Calculated properties

PBEsol predicts that the band of the bend of OH bonded to two Hf (mixed with the rock of CH3 bonded to Si; the lower in wavenumber of 2 such; 2 modes per cell) at the reacting site after the step O-H* + SiMe3(NMe2) → O-SiMe3* + HNMe2 on a-HfO2 surface at a coverage of 6.7 OH/nm² (cell area 1.2 nm²) (remark: such values missed their lab check in r2SCAN+rVV10; one small patch, and a learned potential made the glass; the product may have lower forms) has a harmonic wavenumber (intensity-weighted mean) of 771 cm-1. r2SCAN+rVV10 gives the band of the bend of OH bonded to Si (the higher in wavenumber of 2 such; 2 modes per cell) at the reacting site before the step O-H* + O-MoCl4* → (O)2MoCl3* + HCl (earlier: MoCl5 binds at O-H and loses Cl as HCl) on a-SiO2 surface at a coverage of 4.1 OH/nm² (cell area 1.5 nm²) (remark: such values missed their lab check in r2SCAN+rVV10; one small patch, and a learned potential made the glass) a harmonic wavenumber (intensity-weighted mean) of 879 cm-1. RPBE at r2SCAN's lattice gives the N(O)–Si(La) complex in hexagonal La2O3 in P-3m1 (charge -2, at a 6-fold site of O, C1 but nearly Cs symmetry, local vibrational mode: the highest of 3, mainly a stretch of Si-N) (remark: its lab check passed, but had no case like this) a harmonic wavenumber of 636 cm-1. PBEsol predicts that the band of the Hf-P stretch of P bonded to Hf and three In (mixed with the symmetric Hf-Cl stretch of Cl bonded to Hf and In; motion of the slab's own bonds; one mode per cell) at the reacting site after the step HfCl4 → HfCl3* + Cl* on adsorbate-free InP(110) (cell area 1.5 nm²) (remark: the product may have lower forms) has a harmonic wavenumber of 357 cm-1. r2SCAN+rVV10 gives a loss peak (mostly the umbrella of CH3 bonded to Si) in the infrared difference spectrum (after less before, reacting groups only, field normal to the surface, 20 cm-1 line width) of the step O-SiMe3* + ZnEt2 → O-ZnEt* + SiMe3Et (earlier: SiMe3(NMe2) binds at O-H and loses NMe2 as HNMe2) on hydroxylated α-Al2O3(0001) surface with 15.3 bridging OH groups per nm² (cell area 1.4 nm²) (remark: such values missed their lab check in r2SCAN+rVV10; the product may have lower forms) a harmonic wavenumber of 1257 cm-1. r2SCAN+rVV10 predicts that the band of the rock of CH3 bonded to C (mixed with the skeletal bend at C bonded to two C and O; the higher in wavenumber of 2 such; 8 modes per cell) at the reacting site after the step Cu(acac)2 → Cu(acac)* + acac* on bare Ru(0001) (1.0 nm² cell) (remark: such values missed their lab check in r2SCAN+rVV10; the product may have lower forms) has a harmonic wavenumber (intensity-weighted mean) of 984 cm-1 and a harmonic wavenumber with D in place of H of 840 cm-1. PBEsol gives the band of the C-H stretch of CH3 bonded to N (the lower in wavenumber of 2 such; one mode per cell) at the reacting site after the step SiMe3(NMe2) → SiMe3* + NMe2* on W(110) with 0.5 ML O in threefold hollows, (2×1) (cell area 1.1 nm²) (remark: such values missed their lab check in r2SCAN+rVV10; the product may have lower forms) a harmonic wavenumber of 2650 cm-1. r2SCAN+rVV10 predicts that the band of the symmetric C-H stretch of CH3 bonded to Al and Rh (one mode per cell) at the reacting site before the step Cl* + AlMe2* → AlMe2Cl (earlier: AlMe2Cl monomer dissociates at its bond to Cl) on bare rhodium (111) substrate (cell area 1.0 nm²) (remark: such values missed their lab check in r2SCAN+rVV10) has a harmonic wavenumber of 2948 cm-1, an anharmonic wavenumber (Morse estimate) of 2804 cm-1 and a harmonic wavenumber with D in place of H of 2113 cm-1. r2SCAN+rVV10 gives the band of the bend of OH bonded to Si (2 modes per cell) at the reacting site before the step O-H* + SiMe3(NMe2) → O-SiMe3* + HNMe2 on β-Si3N4(0001) with 6.0 OH/nm² and 6.0 NH/nm² (cell area 1.5 nm²) (remark: such values missed their lab check in r2SCAN+rVV10) a harmonic wavenumber (intensity-weighted mean) of 990 cm-1 and a harmonic wavenumber with D in place of H of 755 cm-1. rev-vdW-DF2 gives the band of the symmetric Co-N stretch of NH bonded to C and two Co (mixed with the motion of the slab's own bonds; one mode per cell) at the reacting site after the step aniline → NHPh* + H* (aniline dissociates at a bond to H) on bare Co(0001) (0.8 nm² cell) (remark: such values missed their lab check in r2SCAN+rVV10; the product may have lower forms) a harmonic wavenumber of 334 cm-1. r²SCAN gives interstitial F in bixbyite In2O3 in Ia-3 (charge 0, C1 symmetry, local vibrational mode: the highest of 2, mostly of atoms other than the defect's F) (remark: its lab check passed, but had no case like this) a harmonic wavenumber of 671 cm-1 and a harmonic wavenumber (¹⁸O in place of ¹⁶O at an O 2.47 Å from the defect's F) of 650 cm-1. r2SCAN+rVV10 predicts that the band of the O-H stretch of OH bonded to Ge (one mode per cell) at the reacting site after the step H2O(g) → OH* + H* (at neighbouring atoms of two dimers in one row (bare Ge and bare Ge)) on pristine Si(001)(2×1) (cell area 2.4 nm²) (remark: the product may have lower forms) has a harmonic wavenumber of 3776 cm-1, an anharmonic wavenumber (Morse estimate) of 3588 cm-1 and a harmonic wavenumber with D in place of H of 2750 cm-1. r²SCAN gives substitutional vanadium on the silicon site neighboring a native carbon interstitial in 4H-SiC (4H polytype, charge 0, Cs symmetry, local vibrational mode: the highest of 3, mainly a stretch of C-C) a harmonic wavenumber of 1520 cm-1, a harmonic wavenumber (¹³C in place of ¹²C at the defect's C) of 1486 cm-1 and a harmonic wavenumber (¹³C in place of ¹²C at a C 1.35 Å from the defect's C) of 1497 cm-1. r2SCAN+rVV10 predicts that a gain peak (mostly the O-H stretch of hydrogen-bonded OH bonded to two Zn) in the infrared difference spectrum (after less before, reacting groups only, field normal to the surface, 20 cm-1 line width) of the step O-H* + AlMe3 → O-AlMe2* + CH4 on a-InGaZnO4 surface at a coverage of 6.9 OH/nm² (cell area 1.2 nm²) (remark: such values missed their lab check in r2SCAN+rVV10; one small patch, and a learned potential made the glass; the product may have lower forms) has a harmonic wavenumber of 3583 cm-1. RPBE at r2SCAN's lattice predicts that the F(Te)–V(Cd) complex in cubic CdTe (charge -1, Cs symmetry, local vibrational mode: the highest of 2, an asymmetric Cd-F-Cd stretch) has a harmonic wavenumber (64-site cell, one k-point) of 287 cm-1.